Computed values

GGA-PBEsol gives Hf<sub>3</sub>C<sub>2</sub>N (001) in Immm (slab thickness = 9.7 Å) a work function Φ of 3.9 eV.
r2SCAN+rVV10 predicts that a 2D sheet of TiOBr in Pmmn (2-layer slab) has a work function Φ of 4.8 eV.
GGA-PBE predicts that the (10-11) surface of GeSb2Te4 in R-3m (11.0 Å film) has a work function Φ of 4.3 eV.
DFT-LDA predicts that a (10-10) thin film of NbN (approximately 10 Å thick, with Ta on the outermost Nb sites) has a work function Φ of 4.3 eV.